single-atom F adsorbate on free-standing puckered SnS monolayer by r2SCAN+rVV10 (remark: not checked against measurements) → E^f[D^0] with F2(g) as the reservoir -2.39 eV
S-substitutional Cl in freestanding ML 1T-PtS2 by r2SCAN+rVV10 (remark: not checked against measurements) → charge-neutral formation energy with respect to Cl2 gas and α-sulfur 0.42 eV
substitutional point defect O_B in an unsupported h-BN monolayer by rev-vdW-DF2 (remark: the same atoms are lower as another defect; depends on the cell's size; a lower bound, as the guest's own compounds aren't counted; not checked against measurements) → E^f(q = 0) at the B-rich limit, O chemical potential set by gaseous O2 7.44 eV, E^f(q = 0) at the N-rich limit, O chemical potential set by gaseous O2 4.89 eV
Cu_Mo point defect in suspended monolayer 2H-MoS2 by HSE (remark: a lower bound, as the guest's own compounds aren't counted; not checked against measurements) → E^f(q = 0) at the Mo-rich limit, Cu chemical potential set by bulk fcc Cu 6.47 eV, E^f(q = 0) at the S-rich limit, Cu chemical potential set by bulk fcc Cu 3.55 eV
Sn on S's site in free-standing monolayer PdS2 (pentagonal) by HSE (remark: depends on the cell's size; a hybrid suits the metal reservoir poorly; not checked against measurements) → formation energy when neutral (from α-Sn and α-S) 1.22 eV
freestanding monolayer 2H-MoTe2 with CO at the Te site by r2SCAN+rVV10 (remark: a lower bound, as the guest's own compounds aren't counted; not checked against measurements) → zero-charge formation energy under molybdenum-rich conditions, with carbon from graphite and oxygen from O2 gas -0.14 eV, zero-charge formation energy under tellurium-rich conditions, with carbon from graphite and oxygen from O2 gas 0.19 eV
freestanding 2H-phase WS2 monolayer with one S atom replaced by N under 2% in-plane biaxial compression by rev-vdW-DF2 (remark: not checked against measurements) → charge-neutral formation energy with respect to N2 gas and α-sulfur 1.51 eV
V_Cl in free-standing monolayer BiOCl by HSE (remark: not checked against measurements) → E^f[D^0] with Cl2(g) as the reservoir 3.28 eV